Simulation summary

With PBEsol, we obtain for the (11-20) surface of MnCo [P-6m2] (6.1 Å film) (remark: doubtful) an E_surf of 3.8 J/m2. With r2SCAN, we obtain for a (010) slab of orthorhombic Ta2NbCN2 [Amm2] (18.5-Å-thick slab) (remark: doubtful: it includes the strain energy of another functional's geometry) an E_surf of 3.3 J/m2. With PBEsol, we obtain for a (100) slab of orthorhombic TiPtSi2 [Pmn21] (8.1-Å-thick slab) an E_surf of 1.3 J/m2. With MACE-MPA-0 (machine-learned potential), we obtain for the (11-20) surface of InGaN2 [P3m1] (10.1 Å film) an E_surf of 1.2 J/m2. Calculations on the (001) surface of ZrTi2N3 [Immm] (4.6 Å film) with PBE yield an E_surf of 2.9 J/m2. With SCAN, we obtain for a (001) slab of rock-salt LiBr (8.1-Å-thick slab) (remark: doubtful: it includes the strain energy of another functional's geometry) an E_surf of 0.2 J/m2. With PBE, we obtain for a (100) slab of tetragonal Li2AuNiO4 [I-4m2] (8.6-Å-thick slab) an E_surf of 0.1 J/m2. Calculations on a (001) slab of baddeleyite-type TaNO (5.1-Å-thick slab) with vdW-DF-cx (remark: doubtful: it includes the strain energy of another functional's geometry) yield an E_surf of 1.9 J/m2. Calculations on a (11-20) slab of trigonal K2PtC2 [P-3m1] (5.1-Å-thick slab) with r2SCAN yield an E_surf of 0.3 J/m2. Calculations on a (11-20) slab of rhombohedral In2SiS [R3m] (4.3-Å-thick slab) with PET-OMAD-S (machine-learned potential) yield an E_surf of 0.4 J/m2. With PBE, we obtain for a (100) slab of orthorhombic OsB2 [Pmmn] (8.7-Å-thick slab) an E_surf of 2.4 J/m2. Calculations on a (110) slab of zinc-blende HgTe (11.5-Å-thick slab) with PET-OMat-S+D3(BJ) (machine-learned potential) yield an E_surf of 0.3 J/m2. With CHGNet 0.3.0 (machine-learned potential), we obtain for a (0001) slab of α-Ti [P63/mmc] (9.2-Å-thick slab) an E_surf of 0.6 J/m2. As measured, Ti (P63/mmc) has a mean surface energy of 1.7 J/m². With EAM (force field), we obtain for a (11-20) slab of trigonal FeCoNi [P3m1] (3.8-Å-thick slab) an E_surf of 2.1 J/m2. Calculations on a (11-20) slab of rhombohedral AlBNSb [R3m] (6.8-Å-thick slab) with LDA (remark: doubtful: it includes the strain energy of another functional's geometry) yield an E_surf of 0.7 J/m2. Calculations on a (110) slab of CuAu-type LiBi (9.4-Å-thick slab) with r2SCAN yield an E_surf of 0.4 J/m2. With PBE, we obtain for a (0001) slab of trigonal Te (6.0-Å-thick slab) an E_surf of 0.2 J/m2. With PET-MAD-S 1.6+D3(BJ) (machine-learned potential), we obtain for a (11-20) slab of rhombohedral ordered Ga0.75Al0.25P0.25As0.75 [R3m] (4.0-Å-thick slab) an E_surf of 0.7 J/m2. Calculations on a (100) slab of tetragonal Ga3As2Sb [I-4m2] (8.4-Å-thick slab) with BLYP (remark: doubtful: it includes the strain energy of another functional's geometry) yield an E_surf of 0.4 J/m2. Calculations on a (101) slab of collapsed tetragonal CaFe2As2 [I4/mmm] (7.3-Å-thick slab) with PET-OMat-S (machine-learned potential) yield an E_surf of 1.0 J/m2. With MACE-MPA-0 (machine-learned potential), we obtain for a (100) slab of orthorhombic ordered Mo0.5W0.5Si2 [Cmmm] (9.0-Å-thick slab) an E_surf of 2.1 J/m2. With PBE+D3(BJ), we obtain for a (0001) slab of hexagonal Mg3Au [P63/mmc] (17.0-Å-thick slab) (remark: doubtful: it includes the strain energy of another functional's geometry) an E_surf of 1.2 J/m2. Calculations on a (11-20) slab of trigonal Ni2AuInBi [P3m1] (8.7-Å-thick slab) with SevenNet-0 (machine-learned potential) yield an E_surf of 0.8 J/m2. With r²SCAN+D3(BJ)-ATM, we obtain for a (001) slab of MnP-type PdGe (6.2-Å-thick slab) an E_surf of 1.5 J/m2. With SevenNet-l3i5 (machine-learned potential), we obtain for a (001) slab of monoclinic YNbO4 [P2/c] (7.9-Å-thick slab) an E_surf of 0.8 J/m2. Calculations on a (100) slab of orthorhombic GaAl2Sb2As [Imm2] (6.4-Å-thick slab) with PET-MAD-S 1.6 (machine-learned potential) yield an E_surf of 0.7 J/m2. Calculations on a (101) slab of CuAl2-type CrSb2 [I4/mcm] (10.6-Å-thick slab) with r2SCAN (remark: doubtful: it includes the strain energy of another functional's geometry) yield an E_surf of 0.4 J/m2. Calculations on a (110) slab of tetragonal TiVC2 [P4/mmm] (10.5-Å-thick slab) with SevenNet-l3i5 (machine-learned potential) yield an E_surf of 1.6 J/m2. Calculations on a (001) slab of pyrite-type PdAs2 (6.0-Å-thick slab) with optB88-vdW (remark: doubtful: it includes the strain energy of another functional's geometry) yield an E_surf of 0.9 J/m2. With LDA, we obtain for a (110) slab of beta-LiAl [Fd-3m] (11.2-Å-thick slab) (remark: doubtful: it includes the strain energy of another functional's geometry) an E_surf of 0.9 J/m2. Calculations on the (010) surface of TaNbSb2 [Imm2] (9.3 Å film) with PBE (remark: doubtful: it includes the strain energy of another functional's geometry) yield an E_surf of 1.7 J/m2. Calculations on the (11-20) surface of GaBSb2 [P3m1] (4.0 Å film) with MACE-MPA-0 (machine-learned potential) yield an E_surf of 0.3 J/m2.